Calculated properties

| Compound | Symmetry | Functional | Result |
|---|---|---|---|
| Ba2CrH7 | C2/c, monoclinic | DFT (r2SCAN) | ⟨q_Bader⟩(Ba) 1.49 e; ⟨q_Bader⟩(Cr) 1.24 e; ⟨q_Bader⟩(H) -0.60 e |
| C18H10FeN4 | P-1, triclinic | r²SCAN+rVV10 | Vzz at the Fe nucleus 9.39 ×10²¹ V/m²; quadrupole asymmetry parameter for iron 0.54 |
| Br6InPuSr | P-31c, trigonal | r²SCAN+U | volume magnetization μ0M 0.16 T |
| Al2Mg2S3Te2 | P-3m1, trigonal | r²SCAN+rVV10 | band gap pressure coefficient -85.2 meV/GPa; calculated band gap volume deformation potential 2.93 eV; calculated derivative of the smallest direct gap with respect to ln V 0.63 eV; B 34.4 GPa |
| Cu2K2MgSe4 | C2/m, monoclinic | DFT (r2SCAN) | occupation n_3p per K atom 6.0; K 3p-band center vs. EF (occupied states) -13.74 eV; occupation n_3d per Cu atom 9.6; Cu 3d-band center vs. EF (occupied states) -2.30 eV; occupation n_4p per Se atom 5.1; Se 4p-band center vs. EF (occupied states) -2.22 eV |
| Y5Ge4 | Cmce | DFT (r2SCAN) | bulk modulus B 75 GPa |
| AsO6RbW | P312, trigonal | hybrid DFT (HSE06) | calculated minimum direct band gap 3.39 eV; calculated band gap in the presence of spin-orbit coupling 3.36 eV; calculated Eg^dir (with SOC) 3.37 eV |
| Ca2Ge3PdZn4 | P-4m2, tetragonal | DFT (r2SCAN) | interband contribution to ε2 at 3 eV 20; interband contribution to ε2 at 5 eV 7.9 |